Simulation summary

baddeleyite-type HfO₂, Fe in an interstitial position (Feᵢ), charge +2, spin 2, about Ci symmetry, nucleus: Hf with 7 O at 2.04 to 2.22 Å, 2.99 Å from the atom with the most spin, mean of 2 alike; PBEsol on HSE06 geometries; ∫(ρ↑ − ρ↓) dV over the atom's Voronoi cell: 0.002 electrons
splitting of AlH₂(N(CH₃)₂)* into AlH₂* and N(CH₃)₂* on the Al/Ni termination of NiAl(110); rev-vdW-DF2 (remark: this method missed its lab check); activation energy (Ea) relative to the adsorbed reactant state: 1.04 eV; ETS relative to the gas-phase reactant: -1.35 eV
the aqueous oxidation of the Si-C bond of SiF3-CH3 (a cluster model of a low-k organosilicate) by HO2⁻, 3 further explicit waters, etchant at 1 mol/L, multistep oxidation; LC-ωPBE-D3(BJ)/SMD//B3LYP-D4 (remark: this method missed its lab check; the change with temperature is unreliable; B3LYP-D4 and ωB97M-V disagree, so the saddle may be misplaced); log10 of the Eyring rate constant per bond (s⁻¹) at 80 °C and 1 M etchant: -10.8
gaseous HfCl4(PMe3), name: tetrachloro(trimethylphosphine)hafnium; binary-encounter-Bethe (BEB) theory on Hartree-Fock orbitals with an ωB97M-V threshold (remark: not checked against measurements; Hartree-Fock's electronic state may differ from DFT's); rate coefficient for ionization by electron impact (Maxwell–Boltzmann distribution, k_BT_e = 2 eV): 4.5e-16 m³/s; rate coefficient for ionization by electron impact (Maxwell–Boltzmann distribution, k_BT_e = 3 eV): 4.3e-15 m³/s; rate coefficient for ionization by electron impact (Maxwell–Boltzmann distribution, k_BT_e = 5 eV): 3.2e-14 m³/s; rate coefficient for ionization by electron impact (Maxwell–Boltzmann distribution, k_BT_e = 10 eV): 1.8e-13 m³/s
amorphous phase of In-Ga-Zn-O with 3:1:2 cation stoichiometry, O atom (neighbours Ga at 1.82 Å (which has 4 O), Zn at 1.91 Å (4 O), In at 2.13 Å (6 O)), defect-free, quenched sample 7; DFT (r2SCAN) (remark: not checked against measurements; a learned potential made the glass); O 1s binding energy shift without final-state effects, relative to the O average in the defect-free film: -0.10 eV
V_O in amorphous In-Zn-O (In:Zn = 1:1 at. ratio), mean over samples; HSE06 (relaxed in HSE06) (remark: a learned potential made the glass; not checked against measurements; the RPA puts such levels lower in energy; some of its traps are shallow in r2SCAN, and may ionise in a larger cell); trap depth below EC of the (+2/0) level, with the energetically preferred site taken for each charge: -0.33 eV
4H-SiC, Ag-on-Si substitution (Ag_Si), on the hexagonal site of Si, net spin 2 μB at charge -1 and 1 μB at charge -2; DFT (r2SCAN) (remark: the spin is unsure; such values missed their lab check); ΔE_rel at q = -1, initial geometry q = -2: 0.24 eV; dimensionless Huang–Rhys coupling constant S for the defect relaxing in charge state -1 from its charge -2 geometry: 3.6; effective phonon energy ħΩ in charge state -1, along the -1/-2 configuration coordinate: 53 meV; ΔE_rel at q = -2, initial geometry q = -1: 0.24 eV; dimensionless Huang–Rhys coupling constant S for the defect relaxing in charge state -2 from its charge -1 geometry: 3.5; effective phonon energy ħΩ in charge state -2, along the -1/-2 configuration coordinate: 55 meV
t-HfO₂:Sc (P42/nmc) with 12.5% Sc on the cation sublattice and 3.12% charge-compensating V_O on the O sublattice, stress-free, one quasi-random Hf28Sc4O62 cell; r²SCAN+rVV10 (remark: the tetragonal cell is distorted, and is tetragonal only on average); crystal density: 9.766 g cm⁻³; effective phonon frequency of the polar modes: 240 cm⁻¹
*HCOOH → *CHOH + *O on Mo(110) predosed with bromine to 5.3 atoms nm⁻², 1.12 nm² cell; r²SCAN+rVV10//rev-vdW-DF2 (remark: the same calculation in rev-vdW-DF2 missed its lab check on clean surfaces' barriers; the barrier may be too high, as the path starts above the reactants' lowest state; any barrier to entering the layer is left out); ETS relative to the gas-phase reactant: -0.88 eV
polar orthorhombic (Pca21) Hf0.5Zr0.5O2 with Sc on 6.25% of the cation sites and W on 3.12% of the cation sites, stress-free, one quasi-random Zr15Hf14Sc2WO64 cell; hybrid DFT (HSE06) (remark: not checked against measurements); a-axis length: 5.256 Å; b: 5.035 Å; lattice parameter c: 5.068 Å
amorphous InGaZnO4, In atom (bonded to 5 O; 3.41 Å from the defect) at an O vacancy holding one H (charge +1; as H on metal; the missing O was bonded to 2 Ga and 1 Zn; nearest metals Zn at 2.2 Å, Ga at 2.2 Å, Ga at 2.4 Å, Zn at 2.8 Å and Ga at 3.2 Å); DFT (r2SCAN) (remark: such values missed their lab check, which had only other elements; a learned potential made the glass); indium-115 quadrupolar coupling C_Q: 154 MHz; EFG tensor asymmetry: 0.14
a-Si₃N₄ with 4.3 NH₂/nm² and 4.3 NH/nm², reaction N-H* + Si(nPr)Cl3 → N-Si(nPr)Cl2* + HCl (Si(nPr)Cl3 = trichloro(propyl)silane), 1.16 nm² cell; rev-vdW-DF2//r²SCAN+rVV10 (remark: r2SCAN+rVV10 missed its lab check on barriers; its edge-sharing tetrahedra may be unusually reactive; one patch of a glass that a learned potential made; the slab has a lower form); surface reaction barrier starting from the adsorbed state: 0.50 eV; ETS − E(separated reactants): -0.11 eV
the reaction TiNBr2* → TiBr2* + N* on N/Ti-terminated TiN(100); harmonic transition-state theory on RPBE//rev-vdW-DF2; log10 of the forward rate constant in s⁻¹ at 200 °C: -18.9; log10 of the forward rate constant in s⁻¹ at 300 °C: -13.4; log10 of the forward rate constant in s⁻¹ at 400 °C: -9.5; lg(k_rev/s⁻¹) at 300 °C, site-normalised, unit coverages: 11.4
ordered Hf₀.₅Zr₀.₅O₂ (space group Pc), complex of H in an interstitial position and interstitial O (Hᵢ–Oᵢ), polar orthorhombic phase, Hf and Zr in alternate (001) planes, charge -1, at a 3-fold site of O, C1 symmetry, local vibrational mode: the 3rd highest of 3 found about its light atoms, a bend or wag of H across its bond to O; DFT (r2SCAN) (remark: further local modes may be missing); Δω_harm (¹⁶O → ¹⁸O at the defect O): -1.4 cm⁻¹
the reaction SiH3N(C(CH3)(NCH3))(CH3)* → Me-amd* + SiH3* on Sc/Si-terminated ScSi(010) (axes c < a < b), Me-amd: N,N'-dimethylacetamidinate; rev-vdW-DF2 (remark: it probably has a faster way to split); TS N···Si distance (bond cleavage): 2.33 Å; transition-state imaginary-mode wavenumber with immobile slab atoms, sign dropped: 176 cm⁻¹; net charge on the adsorbate at the saddle point (Bader partitioning): -1.38 e; ZPE difference between transition state and initial state: -0.06 eV
a-GaZnO (Ga:Zn = 1:2), O atom (bonded to 1 Ga and 3 Zn; to 1 Ga and 2 Zn without the defect; 3.94 Å from the defect) at an O vacancy (charge +2; the missing O was bonded to 4 Zn; nearest metals Zn at 2.1 Å, Zn at 2.4 Å, Zn at 2.5 Å, Zn at 2.9 Å and Ga at 3.0 Å); DFT (r2SCAN) (remark: not checked against measurements; a learned potential made the glass; includes a lasting rearrangement of the glass; without the cell's charged background, about 0.2 eV higher per unit of positive charge; with the core hole its sign may differ); O 1s binding energy shift without final-state effects, relative to the O average in the defect-free film: -0.08 eV; initial-state O 1s core-level shift (CLS) from the same atom's binding energy in the pristine structure: 0.35 eV